Simulation summary

With DD-PBE0 on HSE06 geometries, we obtain for C_O in ZnO (charge +1, spin 3/2, about C3v symmetry, nucleus: Zn with 4 O at 1.97 Å, 3.24 Å from the atom with the most spin) (remark: this charge is never the stable one) a ⁶⁷Zn electric quadrupole coupling e²qQ/h of -0.69 MHz and a net spin within the atom's Voronoi cell of -0.001 electrons.